- TS3 of aqueous Si-N bond cleavage in SiF$_3$-N(SiH$_3$)$_2$ (a silicon nitride cluster model) by F⁻, 4 further explicit waters, etchant at 1 mol/L, associative path; at this point: 3 H transfers: B3LYP-D4/C-PCM d(Si–N) for the bond to the leaving group 1.904 Å, imaginary-mode frequency ν$_i$ (magnitude) 650 cm⁻¹
- first intermediate in the aqueous cleavage of the Si-N bond of Si(NH2)F2-N(SiH3)2 (a cluster model of silicon nitride) by HF with HCl, 3 further explicit waters, etchant at 1 mol/L, its parts already together, associative path; at this point: adduct: B3LYP-D4/C-PCM d(Si–N) for the bond to the leaving group 1.720 Å
- the first transition state in the aqueous cleavage of the Si-N bond of SiF2-NH in the ring SiF2NH(SiH2NH)3 (a cluster model of silicon nitride) by HF with H3O⁺, 3 further explicit waters, etchant at 1 mol/L, its parts already together, associative path; at this point: Si-F forms and 2 H transfers: B3LYP-D4/C-PCM d(Si–N) for the bond to the leaving group 1.697 Å, imaginary-mode frequency ν$_i$ (magnitude) 131 cm⁻¹, interatomic distance r(Si-F) for the developing bond 2.421 Å, ∠(incoming group···central atom–leaving group) 80 °
- third intermediate in the aqueous cleavage of the Si-N bond of Si(OSiH3)2(NH2)-NHSiH3 (a cluster model of silicon oxynitride) by HF2⁻ with NH4⁺, 3 further explicit waters, etchant at 1 mol/L, its parts already together, associative path; at this point: adduct: B3LYP-D4/C-PCM d(Si–N) for the bond to the leaving group 1.957 Å